Task: estimate the r2SCAN+rVV10 result for tetrakis(dimethylamido)molybdenum adsorbed on Cu(111) (clean surface) (surface cell area 0.88 nm²) (remark: crowded by its periodic images).
Answer: shortest distance from the molecule's Mo to the surface's Cu 2.70 Å, shortest distance from the molecule's N to the surface's Cu 2.05 Å, Δd_max(Mo–N)/d_0 upon adsorption 14 % and net Bader charge on the adsorbed molecule -0.01 e